Formula, Space group, System, Functional, Remark, "E_opt (vertical), hole photoionization to the valence band from charge +1 [eV]"
cubic Y2O3, Ia-3, "Fe on Y's site, on the Y site with 6 O neighbours at a mean 2.28 Å, net spin 4 μB at charge +1 and 5 μB at charge 0", HISS, the host also self-traps holes; such values missed their lab check, 2.52